bare TiN(100) against amorphous SiO₂ terminated by 4.1 OH per nm², initial uptake of RuO4 after the inhibitor trimethoxy(propyl)silane (100 Pa; a full layer wherever it stays), p_precursor = 10 Pa by transition-state theory on optB88-vdW//r2SCAN+rVV10 (no better than guessing on published processes) (remark: r2SCAN+rVV10 missed its lab check on sticking probabilities; first steps on ideal surfaces, not a film's selectivity; one patch of a glass that a learned potential made; the limits are for a further step that takes 1 s or no time; the slab has a lower form; this approach missed its lab check on selectivity; uptake on TiN(100) may be too high) -> lower-bound log₁₀ uptake-rate ratio, TiN(100)/SiO₂, at 150 °C 10.1, lower-bound log₁₀ uptake-rate ratio, TiN(100)/SiO₂, at 250 °C 6.8, lower-bound log₁₀ uptake-rate ratio, TiN(100)/SiO₂, at 350 °C 6.1, log10 of the TiN(100)/SiO₂ uptake rate ratio, upper limit, at 150 °C 22.2, log10 of the TiN(100)/SiO₂ uptake rate ratio, upper limit, at 250 °C 7.8, log10 of the TiN(100)/SiO₂ uptake rate ratio, upper limit, at 350 °C 9.1